Relaxed structures from a DFT study of interstitial H near the interface of HfO2 on In-terminated InP(001)

They can include metastable forms and reference structures, such as a clean host or a free molecule. Learned potentials proposed many of the starting structures, and made any amorphous part.

A periodic cell (H3Hf40In48O91P40, net moment 1 μB), relaxed in r2SCAN:
222
Lattice="11.8136 0 0 0 11.8136 0 -0.8021 0.7051 27.9106" pbc="T T T"
O 1.266 1.679 0.24
In 9.259 5.437 0.156
In 11.712 8.764 0.285
In 5.368 9.324 0.288
In 8.699 0.629 0.682
In 11.633 3.333 0.798
In 2.721 0.168 1.131
P 7.094 4.595 1.507
P 4.064 7.635 1.645
P 7.185 10.627 1.648
P 10.019 7.501 1.652
P 4.299 1.944 1.848
P 1.452 4.966 1.754
P 1.048 10.394 1.975
P 10.163 1.866 2.232
In 5.635 6.109 3.027
In 8.615 9.065 3.146
In 5.727 0.276 3.244
In 11.575 6.18 3.228
In 2.713 3.391 3.29
In 8.429 3.352 3.342
In 2.695 8.994 3.344
In 11.548 0.163 3.505
P 7.083 7.592 4.599
P 1.288 1.762 4.736
P 10.048 4.742 4.744
P 4.195 10.589 4.692
P 7.104 1.735 4.806
P 4.234 4.775 4.76
P 1.18 7.604 4.82
P 9.99 10.491 4.803
In 2.718 0.25 6.217
In 5.609 3.228 6.24
In 11.514 3.185 6.183
In 8.545 6.19 6.2
In 5.649 9.056 6.158
In 8.576 0.22 6.255
In 2.693 6.149 6.257
In 11.524 9.086 6.279
P 4.147 1.743 7.708
P 10.081 1.681 7.704
P 1.168 4.666 7.672
P 7.098 4.686 7.716
P 4.159 7.641 7.715
P 10.031 7.61 7.715
P 7.11 10.514 7.684
P 1.205 10.597 7.7
In 8.579 3.161 9.149
In 5.631 12.024 9.1
In 2.628 3.209 9.159
In 5.596 6.137 9.212
In 11.512 6.128 9.171
In 2.64 9.088 9.189
In 8.578 9.062 9.213
In 11.53 12.016 9.233
P 7.106 1.64 10.603
P 10.048 4.629 10.62
P 4.151 10.594 10.589
P 1.177 1.752 10.665
P 4.039 4.699 10.685
P 1.142 7.614 10.673
P 7.108 7.579 10.687
P 10.102 10.459 10.722
In 5.541 3.109 11.982
In 2.688 12.072 12.049
In 8.579 6.039 12.138
In 5.599 9.111 12.058
In 8.558 11.931 12.092
In -0.246 3.28 12.155
In 2.527 6.158 12.243
In -0.325 8.937 12.335
P 10.022 1.704 13.46
P 6.994 4.535 13.466
P 1.324 10.564 13.535
P 4.17 1.67 13.616
P 4.112 7.732 13.57
P 7.049 10.512 13.61
P 0.964 4.803 13.802
P 9.996 7.348 13.766
In 11.371 11.882 14.737
In 2.831 3.449 14.768
In 5.614 6.139 14.819
In 8.316 2.904 14.862
In 8.406 8.893 15.022
In 2.962 9.395 15.118
In 5.76 12.115 15.109
O 10.19 10.199 15.201
O 3.987 5.081 15.632
In 11.016 6.005 15.807
O 9.5 4.318 15.906
O 7.094 7.173 15.904
O 7.229 1.495 15.954
O 4.467 10.631 16.056
H 2.123 8.936 16.544
O 2.506 3.08 16.82
O -0.399 7.933 16.761
O -0.177 11.816 16.8
Hf 10.715 9.858 17.079
O 0.948 5.637 17.166
O 8.616 9.041 17.178
Hf 3.124 5.109 17.464
O 5.052 1.157 17.623
O 6.987 3.619 17.711
Hf 8.918 4.087 17.801
O 6.811 11.238 17.799
O 9.11 2.045 17.934
O 2.985 7.116 17.876
Hf 7.184 7.397 17.889
O -0.02 2.797 18.002
O 10.254 5.756 17.95
Hf 4.829 10.859 17.994
Hf 7.101 1.517 18.162
Hf 3.377 2.01 18.261
Hf 0.967 7.539 18.266
O 5.819 8.804 18.291
O 9.744 11.126 18.337
Hf 10.925 1.066 18.418
O 4.382 3.845 18.379
O 5.459 6.302 18.368
O 0.586 9.535 18.378
O 2.921 11.777 18.458
Hf 0.065 4.536 18.827
O 7.836 5.596 18.957
Hf 8.097 10.174 19.043
O 2.033 4.847 19.247
Hf 4.242 7.656 19.443
O 8.498 7.973 19.418
Hf 5.975 4.554 19.459
O 9.918 4.125 19.612
O 3.977 9.765 19.566
Hf 1.865 10.421 19.714
O 0.449 11.883 19.66
O 6.289 2.574 19.859
O -0.222 6.847 19.918
O 7.712 12.256 19.912
Hf 9.506 6.321 20.034
O 2.137 8.17 19.986
O 3.067 2.464 20.182
O 10.382 1.461 20.539
O 4.15 5.626 20.515
O 6.797 9.801 20.646
O 9.498 10.123 20.624
O 4.986 12.087 20.677
O 0.292 4.045 20.821
Hf 2.299 4.282 21.203
Hf 10.951 11.444 21.295
Hf 6.739 1.372 21.413
O 4.854 7.995 21.406
O 0.535 9.871 21.383
Hf 10.218 3.258 21.472
O 6.477 4.968 21.495
Hf 4.973 10.202 21.467
O 2.824 11.061 21.546
O 9.282 5.181 21.731
Hf 0.973 7.769 21.746
Hf 3.349 1.234 21.779
O 8.219 2.702 22.063
Hf 8.216 9.862 22.138
O 1.943 2.647 22.344
Hf 5.005 6.127 22.34
O 1.818 5.966 22.388
O 4.973 2.06 22.549
O 8.236 7.935 22.495
O 6.708 11.368 22.631
O 0.431 12.225 22.671
O 9.678 11.17 22.883
O -0.487 7.703 22.971
O 2.274 8.729 23.032
O 3.882 4.518 23.065
Hf 7.831 4.572 23.164
O -0.645 3.324 23.264
Hf 1.623 10.651 23.323
O 4.609 10.163 23.453
O 2.737 0.764 23.817
O 6.529 6.062 23.849
Hf 0.751 2.011 23.967
O 4.044 6.8 24.125
O 6.482 3.294 24.299
O 9.097 5.875 24.28
O 8.055 9.784 24.271
Hf 4.534 2.978 24.404
Hf 2.257 5.64 24.432
O -0.052 9.982 24.387
Hf 8.08 7.681 24.483
O 8.897 3.358 24.627
Hf 6.266 10.816 24.64
O 2.181 3.551 24.701
O 10.847 0.823 24.822
O 0.22 5.848 24.775
O 6.016 8.457 24.807
Hf 3.73 8.779 24.825
Hf -0.1 7.981 24.943
Hf 9.87 10.737 24.864
O 5.29 0.911 25.002
Hf 10.47 4.574 25.058
O 2.465 10.352 25.171
O 1.982 7.559 25.322
O 7.93 11.97 25.289
O 9.808 8.503 25.414
Hf 7.661 2.098 25.546
Hf 5.527 6.544 25.722
O -0.081 3.1 25.8
Hf 3.427 12.072 25.826
O 4.869 4.643 25.897
O 1.426 1.132 26.027
O 4.837 10.411 26.125
O 3.697 2.373 26.4
O 7.392 6.798 26.39
Hf -0.687 1.171 26.712
Hf 1.818 3.224 26.692
O 2.194 5.18 26.742
O 4.194 7.734 26.667
O 10.452 11.058 26.89
O 9.248 1.855 26.989
O 10.005 4.969 26.992
H 7.465 9.221 27.032
O 0.244 8.192 27.089
O 6.672 2.459 27.278
H 7.597 9.921 27.255
In 2.048 7.151 27.548
In 5.016 3.622 27.81
O 3.217 11.627 27.809

A periodic cell (H3Hf40In48O91P40, charge +1), relaxed in r2SCAN:
222
Lattice="11.8136 0 0 0 11.8136 0 -0.8021 0.7051 27.9106" pbc="T T T"
In 9.165 5.577 0.158
In 5.349 9.294 0.243
O 1.306 1.623 0.27
In 11.755 8.781 0.28
In 8.703 0.589 0.672
In 11.671 3.255 0.789
In 2.755 0.153 1.145
P 7.184 4.53 1.514
P 4.096 7.594 1.641
P 7.195 10.575 1.619
P 1.454 4.931 1.724
P 10.097 7.462 1.656
P 4.348 1.929 1.853
P 1.09 10.365 1.991
P 10.171 1.831 2.223
In 5.713 6.106 3.015
In 8.605 9.013 3.131
In 5.768 0.239 3.239
In 2.73 3.367 3.275
In 11.632 6.127 3.262
In 2.736 8.954 3.349
In 8.476 3.301 3.398
In 11.585 0.149 3.502
P 7.117 7.563 4.615
P 1.321 1.742 4.731
P 4.283 4.754 4.709
P 4.225 10.565 4.681
P 7.126 1.692 4.815
P 10.085 4.717 4.765
P 1.219 7.575 4.823
P 10.013 10.448 4.752
In 2.748 0.225 6.214
In 8.611 0.171 6.246
In 5.63 3.207 6.231
In 11.555 3.156 6.199
In 2.747 6.12 6.244
In 8.579 6.162 6.223
In 5.671 9.043 6.164
In 11.546 9.063 6.266
P 10.108 1.646 7.689
P 4.17 1.725 7.697
P 1.214 4.648 7.661
P 7.118 4.66 7.709
P 4.189 7.62 7.708
P 10.061 7.597 7.713
P 7.138 10.49 7.683
P 1.225 10.575 7.682
In 8.604 3.132 9.14
In 5.658 12.01 9.096
In 2.658 3.189 9.163
In -0.264 6.112 9.165
In 5.624 6.118 9.214
In 8.605 9.042 9.221
In 2.659 9.069 9.181
In -0.256 11.993 9.232
P 7.128 1.626 10.598
P 10.072 4.613 10.599
P 4.17 10.58 10.575
P 1.197 1.736 10.657
P 4.064 4.687 10.68
P 1.165 7.602 10.669
P 7.13 7.563 10.685
P 10.125 10.446 10.721
In 5.566 3.1 11.98
In 2.709 12.058 12.044
In -0.224 3.271 12.148
In 8.603 6.02 12.132
In 5.615 9.1 12.052
In 8.582 11.922 12.092
In 2.549 6.147 12.241
In -0.303 8.926 12.336
P 10.037 1.704 13.458
P 7.013 4.528 13.465
P 1.337 10.558 13.531
P 4.187 1.664 13.606
P 4.128 7.725 13.567
P 7.065 10.504 13.6
P 0.979 4.798 13.792
P 10.009 7.34 13.761
In 11.385 11.879 14.733
In 2.847 3.444 14.759
In 5.625 6.13 14.82
In 8.335 2.902 14.868
In 8.415 8.885 15.018
In 2.974 9.39 15.113
In 5.778 12.111 15.093
O 10.196 10.199 15.194
O 3.99 5.084 15.636
In 11.007 6.01 15.812
O 9.502 4.327 15.921
O 7.1 7.168 15.909
O 7.229 1.503 15.956
O 4.471 10.643 16.043
H 2.137 8.948 16.547
O 2.496 3.083 16.811
O -0.409 7.941 16.764
O -0.188 11.832 16.8
Hf 10.705 9.869 17.077
O 0.927 5.642 17.168
O 8.609 9.054 17.176
Hf 3.099 5.111 17.454
O 5.041 1.17 17.631
O 6.973 3.635 17.715
Hf 8.905 4.103 17.813
O 6.801 11.251 17.796
O 9.099 2.062 17.939
O 2.968 7.117 17.879
Hf 7.173 7.408 17.891
O -0.026 2.811 18.014
O 10.24 5.773 17.971
Hf 4.82 10.87 17.981
Hf 7.09 1.53 18.159
Hf 3.363 2.02 18.259
Hf 0.952 7.548 18.267
O 5.804 8.817 18.28
O 9.732 11.142 18.334
Hf 10.913 1.081 18.415
O 4.363 3.86 18.381
O 5.451 6.319 18.383
O 0.574 9.546 18.376
O 2.907 11.787 18.451
Hf 0.046 4.548 18.839
O 7.822 5.61 18.969
Hf 8.088 10.188 19.032
O 2.014 4.857 19.249
Hf 4.228 7.67 19.437
O 8.486 7.989 19.419
Hf 5.96 4.563 19.457
O 9.901 4.138 19.631
O 3.967 9.779 19.561
Hf 1.852 10.437 19.706
O 0.432 11.896 19.661
O 6.282 2.587 19.863
O -0.235 6.87 19.932
O 7.704 12.27 19.912
Hf 9.489 6.339 20.043
O 2.125 8.187 19.986
O 3.048 2.477 20.182
O 4.124 5.627 20.526
O 10.373 1.486 20.553
O 6.785 9.813 20.641
O 9.49 10.141 20.621
O 4.975 12.104 20.682
O 0.277 4.061 20.838
Hf 2.286 4.29 21.199
Hf 10.935 11.467 21.293
Hf 6.735 1.386 21.411
O 4.842 8.001 21.404
O 0.518 9.887 21.392
Hf 10.215 3.282 21.495
O 6.46 4.977 21.503
Hf 4.96 10.217 21.451
O 2.802 11.08 21.535
Hf 0.951 7.787 21.735
Hf 3.336 1.246 21.775
O 9.267 5.199 21.75
O 8.211 2.717 22.087
Hf 8.206 9.875 22.125
O 1.924 2.657 22.349
Hf 4.986 6.135 22.333
O 1.787 5.978 22.392
O 4.963 2.076 22.546
O 8.233 7.943 22.484
O 6.704 11.383 22.627
O 0.413 12.249 22.676
O 9.663 11.186 22.884
O -0.497 7.707 22.978
O 2.271 8.748 23.019
O 3.857 4.523 23.078
Hf 7.819 4.583 23.165
O 11.136 3.363 23.319
Hf 1.603 10.669 23.312
O 4.587 10.194 23.438
O 2.738 0.774 23.81
O 6.513 6.075 23.851
Hf 0.72 2.033 23.964
O 4.016 6.796 24.124
O 6.467 3.3 24.3
O 9.071 5.894 24.315
O 8.043 9.794 24.259
Hf 4.526 2.987 24.387
Hf 2.203 5.652 24.415
O -0.073 9.999 24.388
Hf 8.051 7.701 24.463
Hf 6.254 10.823 24.622
O 8.871 3.383 24.674
O 2.112 3.571 24.708
O 10.821 0.852 24.83
O 0.161 5.854 24.835
O 5.987 8.476 24.772
Hf 3.706 8.797 24.782
Hf -0.129 7.997 24.939
Hf 9.848 10.752 24.86
O 5.293 0.923 25.001
Hf 10.401 4.607 25.164
O 2.444 10.363 25.163
O 1.954 7.565 25.293
O 7.923 11.966 25.299
O 9.782 8.515 25.424
Hf 7.634 2.091 25.547
Hf 5.486 6.554 25.697
Hf 3.418 12.082 25.801
O -0.148 3.167 25.924
O 4.886 4.647 25.926
O 1.395 1.17 25.984
O 4.822 10.423 26.101
O 3.679 2.38 26.383
O 7.342 6.855 26.388
O 4.167 7.764 26.649
Hf -0.692 1.168 26.717
Hf 1.81 3.238 26.696
O 2.208 5.189 26.747
O 10.444 11.06 26.898
O 9.24 1.854 26.996
H 7.447 9.222 26.995
O 0.252 8.189 27.09
O 9.835 5.028 27.152
O 6.665 2.428 27.289
H 7.59 9.904 27.263
In 2.064 7.163 27.517
In 5.019 3.597 27.798
O 3.205 11.615 27.787

A periodic cell (H3Hf40In48O91P40, net moment 1 μB), relaxed in r2SCAN:
222
Lattice="11.8136 0 0 0 11.8136 0 -0.8021 0.7051 27.9106" pbc="T T T"
In 9.259 5.416 0.095
O 1.281 1.669 0.21
In 11.767 8.763 0.255
In 5.31 9.307 0.256
In 8.774 0.55 0.672
In 11.644 3.31 0.766
In 2.726 0.172 1.124
H 9.969 10.753 1.216
P 7.091 4.604 1.477
P 10.049 7.455 1.573
P 4.015 7.635 1.63
P 6.985 10.733 1.598
P 1.427 4.971 1.735
P 4.28 1.97 1.835
P 1.049 10.417 1.984
P 10.133 1.934 2.226
In 9.104 9.625 2.485
In 5.574 6.077 2.954
In 11.555 6.172 3.223
In 5.644 0.3 3.277
In 2.691 3.41 3.273
In 8.402 3.384 3.333
In 2.676 9.011 3.343
In 11.559 0.252 3.492
H 7.787 8.334 4.12
P 9.976 10.532 4.741
P 4.146 10.596 4.73
P 1.291 1.806 4.756
P 7.068 1.761 4.791
P 4.21 4.789 4.752
P 10.013 4.765 4.757
P 6.893 7.442 4.769
P 1.158 7.606 4.802
In 8.543 0.235 6.208
In 2.672 0.259 6.24
In 5.576 3.234 6.236
In 11.483 3.202 6.183
In 2.658 6.152 6.249
In 5.558 9.089 6.241
In 11.487 9.096 6.223
In 8.537 6.145 6.286
P 10.046 1.679 7.686
P 4.12 1.752 7.711
P 1.14 4.677 7.673
P 4.096 7.633 7.749
P 10.014 7.641 7.711
P 7.099 10.534 7.677
P 1.149 10.594 7.69
P 7.053 4.663 7.754
In 5.612 12.037 9.096
In 8.555 3.143 9.159
In 2.601 3.218 9.158
In 5.561 6.14 9.232
In 11.491 6.148 9.167
In 2.584 9.1 9.198
In 8.555 9.078 9.215
In 11.492 12.023 9.225
P 7.081 1.636 10.614
P 10.026 4.636 10.603
P 4.125 10.6 10.573
P 1.15 1.754 10.654
P 4.007 4.7 10.694
P 1.109 7.62 10.684
P 7.085 7.59 10.681
P 10.078 10.468 10.725
In 5.519 3.113 11.982
In 2.668 12.077 12.037
In -0.268 3.289 12.14
In 8.561 6.047 12.125
In 5.574 9.124 12.05
In 8.534 11.931 12.099
In 2.502 6.167 12.246
In -0.352 8.947 12.341
P 10.005 1.712 13.445
P 6.979 4.542 13.451
P 1.31 10.569 13.525
P 4.149 1.669 13.608
P 4.094 7.737 13.562
P 7.022 10.518 13.608
P 0.939 4.804 13.793
P 9.976 7.352 13.755
In 11.358 11.894 14.72
In 8.304 2.915 14.846
In 2.81 3.45 14.752
In 5.604 6.148 14.805
In 8.392 8.902 15.008
In 2.949 9.401 15.108
In 5.741 12.129 15.111
O 10.179 10.208 15.179
O 3.977 5.079 15.603
In 11.011 6.007 15.788
O 7.231 1.496 15.934
O 9.494 4.324 15.883
O 7.088 7.18 15.884
O 4.46 10.623 16.044
H 2.107 8.937 16.531
O -0.399 7.938 16.731
O 2.501 3.08 16.803
O -0.177 11.819 16.778
O 0.952 5.643 17.142
Hf 10.713 9.861 17.055
O 8.617 9.042 17.161
Hf 3.13 5.111 17.443
O 5.057 1.155 17.583
O 6.993 3.62 17.688
Hf 8.924 4.086 17.781
O 2.994 7.117 17.846
O 6.815 11.237 17.78
O 9.111 2.043 17.913
O 10.256 5.758 17.923
Hf 7.19 7.396 17.87
O -0.034 2.808 17.97
Hf 4.834 10.857 17.978
Hf 7.106 1.516 18.143
Hf 3.386 2.011 18.235
Hf 0.974 7.544 18.232
O 4.392 3.843 18.347
O 5.464 6.299 18.339
O 5.825 8.802 18.275
O 9.748 11.128 18.319
Hf 10.928 1.07 18.396
O 0.582 9.539 18.354
O 2.928 11.78 18.435
Hf 0.07 4.543 18.803
O 7.841 5.596 18.937
Hf 8.102 10.175 19.026
O 2.041 4.843 19.219
Hf 5.982 4.553 19.435
Hf 4.248 7.654 19.417
O 8.502 7.973 19.4
O 3.979 9.763 19.542
O 9.925 4.133 19.592
O 0.455 11.889 19.633
Hf 1.867 10.424 19.686
O 6.292 2.571 19.834
O -0.214 6.843 19.885
O 7.72 12.257 19.892
Hf 9.513 6.322 20.015
O 2.142 8.17 19.951
O 3.08 2.465 20.155
O 10.387 1.464 20.514
O 4.161 5.621 20.485
O 6.801 9.803 20.629
O 9.5 10.119 20.606
O 4.997 12.084 20.649
O 0.302 4.043 20.792
Hf 2.309 4.278 21.173
Hf 10.954 11.445 21.268
Hf 6.75 1.374 21.394
O 4.859 7.992 21.378
O 0.54 9.872 21.35
Hf 4.974 10.199 21.439
Hf 10.226 3.261 21.45
O 6.488 4.966 21.47
O 2.829 11.064 21.512
O 9.293 5.186 21.713
Hf 0.984 7.768 21.711
Hf 3.362 1.235 21.753
O 8.229 2.705 22.035
Hf 8.217 9.865 22.123
O 1.954 2.646 22.315
Hf 5.017 6.122 22.314
O 1.832 5.965 22.353
O 4.986 2.062 22.524
O 8.232 7.939 22.482
O 6.719 11.379 22.615
O 0.434 12.226 22.64
O -0.479 7.695 22.93
O 9.679 11.175 22.857
O 3.896 4.515 23.038
O 2.29 8.73 22.987
Hf 7.841 4.574 23.147
O -0.628 3.332 23.236
Hf 1.628 10.65 23.285
O 4.618 10.162 23.424
O 2.741 0.753 23.779
O 6.532 6.057 23.827
Hf 0.762 2.011 23.937
O 4.055 6.795 24.098
O 6.504 3.284 24.286
O 9.104 5.881 24.265
O 8.057 9.79 24.26
O -0.048 9.974 24.335
Hf 4.557 2.975 24.389
Hf 2.266 5.636 24.393
Hf 8.08 7.686 24.471
O 8.919 3.362 24.59
Hf 6.267 10.829 24.62
O 2.205 3.547 24.675
O 0.23 5.847 24.738
O 10.845 0.833 24.783
O 6.014 8.457 24.792
Hf 3.736 8.778 24.788
Hf 9.884 10.737 24.835
Hf -0.094 7.977 24.903
O 5.277 0.905 24.968
Hf 10.485 4.574 25.029
O 2.466 10.345 25.134
O 1.991 7.555 25.267
O 7.931 11.961 25.303
O 9.817 8.503 25.386
Hf 7.704 2.101 25.542
Hf 5.524 6.539 25.698
O -0.061 3.108 25.772
Hf 3.419 12.068 25.791
O 4.884 4.633 25.883
O 1.434 1.142 25.97
O 4.835 10.408 26.102
O 3.71 2.365 26.39
O 7.388 6.788 26.354
O 4.181 7.731 26.647
Hf -0.661 1.16 26.675
Hf 1.834 3.226 26.664
O 2.197 5.182 26.712
O 10.541 11.035 26.825
O 9.295 1.868 26.965
O 10.015 4.96 26.969
O 0.276 8.19 27.04
O 6.723 2.459 27.255
In 2.063 7.149 27.501
In 5.054 3.582 27.79
O 3.158 11.608 27.764

A periodic cell (H3Hf40In48O91P40, net moment 1 μB), relaxed in r2SCAN:
222
Lattice="11.8136 0 0 0 11.8136 0 -0.8021 0.7051 27.9106" pbc="T T T"
In 9.213 5.557 0.114
O 1.341 1.626 0.213
In 11.661 8.821 0.231
In 5.276 9.27 0.219
H 9.522 10.452 0.153
In 8.748 0.149 0.595
In 11.535 3.111 0.733
In 2.727 0.13 1.144
P 7.25 4.433 1.409
P 10.03 7.471 1.638
P 3.904 7.642 1.578
P 1.321 4.808 1.711
P 6.911 10.536 1.766
P 4.294 1.921 1.871
P 1.016 10.37 1.98
P 10.009 1.683 2.136
In 4.99 5.419 2.285
In 8.474 9.003 3.062
In 11.532 6.065 3.226
In 5.569 0.198 3.332
In 2.583 3.276 3.317
In 8.415 3.196 3.351
In 2.597 8.937 3.366
In 11.459 0.117 3.47
H 6.281 6.774 4.161
P 4.179 4.723 4.709
P 9.981 4.655 4.748
P 9.906 10.394 4.741
P 1.191 1.664 4.771
P 7.027 1.658 4.823
P 1.101 7.518 4.817
P 7.161 7.658 4.838
P 4.065 10.509 4.775
In 11.461 3.131 6.204
In 5.537 3.182 6.216
In 2.654 6.088 6.232
In 8.533 11.959 6.23
In 2.616 0.184 6.276
In 8.556 6.07 6.305
In 11.447 9.026 6.251
In 5.55 9.07 6.274
P 10.022 1.615 7.7
P 4.088 1.701 7.706
P 1.131 4.62 7.67
P 7.022 4.611 7.739
P 4.088 7.573 7.74
P 1.109 10.522 7.721
P 7.078 10.498 7.727
P 10.007 7.564 7.751
In 5.588 12.016 9.114
In 8.531 3.101 9.155
In 2.591 3.174 9.163
In 5.552 6.095 9.234
In 11.502 6.09 9.188
In 2.58 9.043 9.202
In 8.542 9.023 9.235
In 11.472 11.976 9.248
P 7.061 1.612 10.627
P 10.01 4.592 10.602
P 4.11 10.561 10.576
P 1.138 1.716 10.66
P 3.994 4.665 10.699
P 7.065 7.546 10.694
P 1.109 7.577 10.698
P 10.059 10.426 10.741
In 5.51 3.095 11.997
In 2.664 12.048 12.041
In -0.272 3.262 12.142
In 8.561 6.017 12.13
In 5.566 9.098 12.058
In 8.523 11.908 12.103
In 2.505 6.137 12.263
In -0.35 8.92 12.346
P 9.993 1.697 13.441
P 6.975 4.526 13.461
P 1.308 10.544 13.53
P 4.138 1.651 13.615
P 4.09 7.719 13.576
P 7.013 10.502 13.612
P 0.932 4.779 13.799
P 9.973 7.336 13.755
In 11.362 11.89 14.706
In 2.808 3.439 14.762
In 5.616 6.141 14.815
In 8.316 2.917 14.857
In 8.4 8.899 15.007
In 2.958 9.397 15.116
In 5.752 12.132 15.109
O 10.18 10.208 15.172
O 3.979 5.073 15.599
In 11.017 6.016 15.79
O 7.238 1.501 15.936
O 9.499 4.333 15.887
O 7.098 7.182 15.889
O 4.468 10.628 16.041
H 2.121 8.962 16.552
O -0.387 7.957 16.724
O 2.503 3.091 16.817
O -0.175 11.839 16.765
O 0.962 5.666 17.137
Hf 10.72 9.878 17.051
O 8.626 9.057 17.16
Hf 3.138 5.128 17.44
O 5.069 1.172 17.579
O 7.006 3.643 17.688
Hf 8.938 4.105 17.789
O 3.01 7.133 17.844
O 6.825 11.255 17.78
O 9.115 2.063 17.912
O 10.263 5.78 17.919
Hf 7.201 7.413 17.874
O -0.053 2.847 17.954
Hf 4.846 10.874 17.971
Hf 7.113 1.537 18.144
Hf 3.405 2.031 18.241
Hf 0.988 7.569 18.222
O 4.405 3.868 18.347
O 5.476 6.322 18.35
O 5.833 8.819 18.271
O 9.757 11.152 18.312
Hf 10.935 1.098 18.382
O 0.586 9.562 18.35
O 2.94 11.8 18.425
Hf 0.079 4.572 18.804
O 7.853 5.619 18.944
Hf 8.115 10.196 19.02
O 2.053 4.87 19.214
Hf 5.994 4.579 19.442
Hf 4.259 7.678 19.418
O 8.513 7.996 19.402
O 3.99 9.787 19.536
O 9.935 4.171 19.608
O 0.462 11.918 19.614
Hf 1.876 10.454 19.675
O 6.303 2.599 19.833
O -0.2 6.866 19.874
O 2.152 8.196 19.943
O 7.734 12.285 19.89
Hf 9.527 6.349 20.018
O 3.092 2.491 20.155
O 10.405 1.508 20.51
O 4.169 5.638 20.498
O 6.806 9.831 20.617
O 9.511 10.146 20.6
O 5.01 12.122 20.648
O 0.324 4.067 20.788
Hf 2.331 4.314 21.168
O 0.554 9.908 21.341
Hf 10.966 11.487 21.252
Hf 6.776 1.416 21.398
O 4.862 8.017 21.38
Hf 4.982 10.234 21.427
Hf 10.254 3.303 21.47
O 6.505 5.006 21.478
O 2.843 11.101 21.492
O 9.318 5.233 21.733
Hf 0.998 7.802 21.705
Hf 3.395 1.271 21.758
O 8.249 2.751 22.035
Hf 8.219 9.905 22.11
O 1.991 2.691 22.319
Hf 5.027 6.149 22.326
O 1.84 5.994 22.355
O 5.023 2.113 22.521
O 8.22 7.981 22.482
O 6.723 11.42 22.594
O 0.446 12.278 22.613
O 9.679 11.227 22.833
O -0.478 7.727 22.91
O 2.305 8.761 22.977
O 3.932 4.542 23.057
O -0.584 3.408 23.247
Hf 7.871 4.624 23.156
Hf 1.638 10.694 23.259
O 4.628 10.202 23.411
O 2.744 0.764 23.749
O 6.533 6.074 23.847
Hf 0.784 2.071 23.915
O 4.041 6.81 24.127
O 8.041 9.853 24.247
O 6.576 3.285 24.34
O 9.105 5.956 24.306
O -0.048 10.025 24.29
Hf 4.627 3.014 24.403
Hf 2.245 5.676 24.4
Hf 8.053 7.753 24.468
O 8.988 3.441 24.552
Hf 6.258 10.901 24.599
O 10.854 0.917 24.739
O 2.223 3.596 24.688
O 0.21 5.909 24.762
O 6.001 8.476 24.757
Hf 3.747 8.815 24.775
Hf 9.886 10.805 24.801
O 5.232 0.917 24.918
Hf -0.119 8.044 24.88
Hf 10.471 4.66 25.121
O 2.468 10.377 25.118
O 7.981 12.039 25.244
O 1.968 7.624 25.278
O 9.797 8.59 25.362
Hf 7.858 2.15 25.591
Hf 5.51 6.56 25.712
O -0.041 3.224 25.837
Hf 3.414 12.098 25.77
O 1.452 1.225 25.908
O 4.968 4.629 25.938
O 4.849 10.447 26.086
O 3.737 2.391 26.403
O 7.368 6.886 26.372
Hf -0.596 1.198 26.632
O 4.198 7.793 26.648
Hf 1.867 3.284 26.679
O 2.21 5.249 26.683
O 10.677 11.074 26.748
O 9.431 2.029 26.954
O 0.141 8.18 27.04
O 9.883 5.036 27.08
O 6.748 2.197 27.268
In 1.969 7.209 27.468
O 3.143 11.608 27.738
In 5.16 3.443 27.788
